We ran LDA on a Si dopant on a Bi site (Si_Bi) in LaYBi₂ (R-3m, No. 166) (1 in 14) and found that its density of states within about 0.4 eV of the Fermi level is 0.282 states/eV per atom.

We ran WC on Sc2AlSi2 (P4/mbm) and found that its density of states within about 0.4 eV of the Fermi level is 0.387 states/eV per atom.

When SrCo₂Ga₉ (P6/mmm, No. 191) is calculated with rVV10 (remark: doubtful), the density of states within about 0.4 eV of the Fermi level is 0.257 states/eV per atom.

We ran PBEsol on a Cd dopant on an Ag site (Cd_Ag) in BaSrPdAg (F-43m, No. 216) (1 in 8) and found that its density of states within about 0.4 eV of the Fermi level is 0.546 states/eV per atom.

We ran r²SCAN on a Mn dopant on a Ti site (Mn_Ti) in ZrTiAs₂ (P6₃mc, No. 186) (1 in 8) and found that its density of states within about 0.4 eV of the Fermi level is 0.459 states/eV per atom, its spin polarisation near the Fermi level is 3.61 %, its net spin moment of the cell is 4.306 μB and its largest spin moment on one atom is 4.078 μB.

When neutral interstitial Ta (Taᵢ) in HfTaSSe₃ (P3m1, No. 156) (24-atom cell) is calculated with rVV10, the density of states within about 0.4 eV of the Fermi level is 0.512 states/eV per atom.

We ran r2SCAN+D3(BJ) on a B dopant on an O site (B_O) in anti-CdI2-type Ti₂O (1 in 9) and found that its density of states within about 0.4 eV of the Fermi level is 0.454 states/eV per atom.

When an Au dopant on a Pt site (Au_Pt) in PtCuAl₆ (Pmmm, No. 47) (25% Au) is calculated with r²SCAN (remark: doubtful: the k-mesh, or the interpolation on it, may be too coarse), the density of states within about 0.4 eV of the Fermi level is 0.336 states/eV per atom.

We ran PBEsol on a Zn dopant on an Au site (Zn_Au) (next to 1 Au, 1 In and 6 Sn) in Au₂InSn₃ (P-6m2, No. 187) (1 in 12) and found that its density of states within about 0.4 eV of the Fermi level is 0.433 states/eV per atom.

When a neutral Hf vacancy (site 1 of 2) in Hf3FePt12 (P4/mmm) (32-atom cell) is calculated with rMS-RPBEl, the density of states within about 0.4 eV of the Fermi level is 0.621 states/eV per atom, the spin polarisation near the Fermi level is -8.54 %, the net spin moment of the cell is 9.816 μB and the largest spin moment on one atom is 3.585 μB.

We ran LDA on Ga substituting for Al (next to 6 Al, 2 Cu and 6 Ni) in CoNi3Cu2Al6 (Amm2) (1 in 12) and found that its density of states within about 0.4 eV of the Fermi level is 0.394 states/eV per atom.

We ran r2SCAN+SOC on Pd substituting for Ag in ScAgGa (P-6m2) (8.33% Pd) and found that its density of states within about 0.4 eV of the Fermi level is 0.553 states/eV per atom.

We ran PBEsol on Ta₂Rh₃ (Fdd2, No. 43) and found that its density of states within about 0.4 eV of the Fermi level is 0.662 states/eV per atom.

When HfZr₄TiN₆ (Pm, No. 6) is calculated with v2-sregTM, the density of states within about 0.4 eV of the Fermi level is 0.351 states/eV per atom.

When Sr2Au4SnGe3 (P-4m2) is calculated with r2SCAN+SOC, the density of states within about 0.4 eV of the Fermi level is 0.370 states/eV per atom.

We ran r²SCAN on a neutral vacancy on the C sublattice (v_C) (site 2 of 5) in V₂Ti₂MoC₅ (R3m, No. 160) (40-atom cell) (remark: doubtful: the cells may differ in a second way, such as a distortion that only some of them made, so their differences needn't come from the stated change) and found that its density of states within about 0.4 eV of the Fermi level is 0.390 states/eV per atom.

When a Sb dopant on an As site (Sb_As) (next to 6 Ti) in TiNbCAs (P-6m2, No. 187) (1 in 8) is calculated with r²SCAN, the density of states within about 0.4 eV of the Fermi level is 0.345 states/eV per atom.

We ran GAM on a Zn dopant on a Mg site (Zn_Mg) (14-fold site) in Ca₂Mg₃Y (P4/mmm, No. 123) (1 in 12) and found that its density of states within about 0.4 eV of the Fermi level is 0.894 states/eV per atom.

When a Re dopant on a Fe site (Re_Fe) (next to 8 Fe) in D03-ordered Fe₃Al (1 in 24) is calculated with r²SCAN, the density of states within about 0.4 eV of the Fermi level is 0.812 states/eV per atom, the spin polarisation near the Fermi level is -46.05 % and the largest spin moment on one atom is 2.743 μB.

When a Pt dopant on an Ag site (Pt_Ag) in Au₆Ag₂Zn₃ (C2/m, No. 12) (1 in 6) is calculated with r²SCAN (remark: doubtful), the density of states within about 0.4 eV of the Fermi level is 0.255 states/eV per atom.

We ran LDA on La₂Ni₄GaSi₃ (P-4m2, No. 115) and found that its density of states within about 0.4 eV of the Fermi level is 0.708 states/eV per atom.

We ran r²SCAN on a Ta dopant on a Ti site (Ta_Ti) (12-fold site) in Ti₅Se₄ (I4/m, No. 87) (1 in 15) and found that its density of states within about 0.4 eV of the Fermi level is 0.684 states/eV per atom.

We ran PBEsol on a neutral Ta-on-Ge antisite (site 1 of 2) in TaTi3Si2Ge2 (Pmm2) (32-atom cell) and found that its density of states within about 0.4 eV of the Fermi level is 0.657 states/eV per atom.

We ran r²SCAN on neutral B at an interstitial site (Bᵢ) in Mo₅Cr₃N₈ (Pmm2, No. 25) (32-atom cell) and found that its density of states within about 0.4 eV of the Fermi level is 0.382 states/eV per atom, its spin polarisation near the Fermi level is 31.15 %, its net spin moment of the cell is 9.664 μB and its largest spin moment on one atom is 2.461 μB.